First-principles data

PuRu2Si2 (space group Fmmm, No. 69), +1.2% (001) biaxial strain / PBEsol (remark: not the ground state) / longest Pu–X distance (X = first-shell neighbor) 3.188 Å / relative change in the (001) interplanar spacing -1.060 %
PuIn2 (space group Cmmm, No. 65), +0.75% (100) biaxial strain / PBEsol (remark: not the ground state) / longest Pu–X distance (X = first-shell neighbor) 3.355 Å / relative change in the (100) interplanar spacing -0.587 %